Q: What does r²SCAN+rVV10 give for orthorhombic perovskite CaS₃Zr?
A: The magnetic moment is 0.0 μB per atom.

Task: estimate the r2SCAN meta-GGA result for BaO₆Ta₂ [P4/m, No. 83].
Answer: magnetic moment 0.0 μB per atom

Task: estimate the r2SCAN meta-GGA result for B₂In₃Rh₆Sn₂ [P-62m, No. 189].
Answer: magnetic moment 0.0 μB per atom

Q: What does r2SCAN meta-GGA give for O₆Ra₃Tm₂ [I4/mmm, No. 139] (remark: 4f moments left out)?
A: The magnetic moment is 0.0 μB per atom.

Task: estimate the r2SCAN meta-GGA result for Cu₂LaO₄ [C2/c, No. 15] (remark: the magnetic order is undecided).
Answer: magnetic moment 0.0 μB per atom

Q: What does r2SCAN meta-GGA give for Al₂La₅ [C2/c, No. 15]?
A: The magnetic moment is 0.0 μB per atom.

Q: What does r²SCAN+U give for Mn2VSbO6 [P1]?
A: The magnetic moment is 0.2 μB per atom.

Task: estimate the r2SCAN meta-GGA result for Cl₅LaSr [C2/c, No. 15].
Answer: magnetic moment 0.0 μB per atom

Q: What does HSEsol give for Cd4ZnO5 [R3m]?
A: The magnetic moment is 0.0 μB per atom.

Task: estimate the r²SCAN+rVV10 result for Ca₂HfO₄ [Pbam, No. 55].
Answer: magnetic moment 0.0 μB per atom

Q: What does HSE06 hybrid DFT give for layered LiNbO₂?
A: The magnetic moment is 0.0 μB per atom.

Task: estimate the vdW-DF-cx result for MoO₄Zr [I4₁/amd, No. 141].
Answer: magnetic moment 0.0 μB per atom

Task: estimate the r²SCANh result for As₁₆NP₁₅Si₁₆Zn₁₆ [C2, No. 5].
Answer: magnetic moment 0.0 μB per atom

Task: estimate the r2SCAN meta-GGA result for BCoNi₂ [Pnma, No. 62].
Answer: magnetic moment 0.5 μB per atom

Task: estimate the r2SCAN meta-GGA result for HgPd₉Zr₂ [P4/mmm, No. 123].
Answer: magnetic moment 0.0 μB per atom

Task: estimate the r²SCAN+U result for CaNiO₈S₂ [C2/m, No. 12].
Answer: magnetic moment 0.0 μB per atom

Q: What does r2SCAN meta-GGA give for Pr2BiVO8 [I-4m2] (remark: 4f moments left out)?
A: The magnetic moment is 0.0 μB per atom.

Q: What does r²SCAN+rVV10 give for C₆H₁₈B₁₀O₂ [P-1, No. 2]?
A: The magnetic moment is 0.0 μB per atom.

Task: estimate the r2SCAN meta-GGA result for CHf₅N₄ [R-3m, No. 166].
Answer: magnetic moment 0.0 μB per atom

Task: estimate the r2SCAN meta-GGA result for P₁₂Ru₁₉Th₅ [P-62m, No. 189].
Answer: magnetic moment 0.0 μB per atom

Task: estimate the r2SCAN meta-GGA result for InKS₂ [P6₃/mmc, No. 194].
Answer: magnetic moment 0.0 μB per atom

Q: What does r2SCAN meta-GGA give for ClCuO₂Sr₂ [R-3m, No. 166]?
A: The magnetic moment is 0.0 μB per atom.

Task: estimate the r2SCAN meta-GGA result for NaSe₆Sn₃ [C2/m, No. 12].
Answer: magnetic moment 0.0 μB per atom

Task: estimate the r²SCAN+rVV10 result for ThMo2Ge2C [P4/mmm].
Answer: magnetic moment 0.0 μB per atom

Q: What does r2SCAN meta-GGA give for K₂Mg₂O₇Si₂ [P-31m, No. 162]?
A: The magnetic moment is 0.0 μB per atom.

Q: What does r²SCAN+rVV10 give for Mo₂RuSe₄ [P-1, No. 2]?
A: The magnetic moment is 0.0 μB per atom.

Q: What does r2SCAN meta-GGA give for Lu₂O₅Zr [C2/c, No. 15]?
A: The magnetic moment is 0.0 μB per atom.

Q: What does r2SCAN meta-GGA give for Mg₅Rh₃ [I4/mmm, No. 139]?
A: The magnetic moment is 0.0 μB per atom.

Q: What does r2SCAN meta-GGA give for BaLa₂MgO₅ [I4/mcm, No. 140]?
A: The magnetic moment is 0.0 μB per atom.

Task: estimate the DFT (PBEsol) result for CN₄Ti₈ [P-4m2, No. 115].
Answer: magnetic moment 0.0 μB per atom

Q: What does r2SCAN meta-GGA give for monoclinic O₃RbTa?
A: The magnetic moment is 0.0 μB per atom.

Task: estimate the HSE06 hybrid DFT result for CaCu₂O₄ [I4₁/a, No. 88].
Answer: magnetic moment 0.0 μB per atom